Simulation summary

r2SCAN gives Pt$_3$Ge$_2$Si$_2$ (No. 12) a number of electrons in occupied 3p states per Si atom of 2.6 and a mean energy of the filled silicon 3p states measured from the Fermi level of -4.26 eV.
r2SCAN predicts that CaLaAg$_4$ (No. 216) has an EFG V$_{zz}$ (Ca) of 0.00 ×10²¹ V/m², an EFG V$_{zz}$ (La) of 0.00 ×10²¹ V/m², an EFG V$_{zz}$ (Ag) of -5.16 ×10²¹ V/m² and an EFG asymmetry (Ag) of 0.00.
r2SCAN+rVV10 predicts that TlCdSbCl$_6$ (No. 149) has a NN Cd–Cl separation of 2.63 angstrom, a NN Sb–Cl separation of 2.67 angstrom and a NN Tl–Cl separation of 3.15 angstrom.
r2SCAN gives Ba$_2$AgAu$_4$Zn$_3$ (No. 115) (remark: metallic, and in good metals electrons carry most of the heat) a Pugh's ratio B/G of 4.14, a compressional wave velocity of 2.98 km/s, a transverse elastic wave velocity v$_t$ of 1.27 km/s, a Debye velocity of 1.44 km/s, a characteristic Debye temperature Θ of 150 K and a minimal lattice thermal conductivity (k$_{min}$) of 0.38 W m⁻¹ K⁻¹.